Simulation summary

According to PET-OMat-S (machine-learned potential), Mn2Fe4SnSi [P4/nmm, tetragonal] (2 + 2 superlattice) has a bulk modulus of 151 GPa.

According to PET-OMat-S (machine-learned potential), MnCu2Ag2ZnAl2 [P4mm, tetragonal] (1 + 1 superlattice) has a bulk modulus of 106 GPa.

According to GGA-PBEsol, TiGaRuIr [R-3m, rhombohedral] (2 + 2 superlattice) has a bulk modulus of 243 GPa.

According to PET-MAD-S 1.6 (machine-learned potential), ZrTl3Cd3 [R-3m, rhombohedral] (1 + 1 superlattice) has a bulk modulus of 48 GPa.

According to SevenNet-0 (machine-learned potential), NiAgIn4 [P4/mbm, tetragonal] (2 + 2 superlattice) has a bulk modulus of 59 GPa.

At the DFT-LDA level, TaNi4Zn [F-43m, cubic] shows a bulk modulus of 243 GPa.

According to PBEsol+D3(BJ), MgO has a bulk modulus of 168 GPa. In experiments on it, the bulk modulus is 163 GPa (periclase).

At the GGA-PBEsol level, ordered PbSe0.5S0.5 [P4/mmm, tetragonal] (1 + 1 superlattice) shows a bulk modulus of 57 GPa.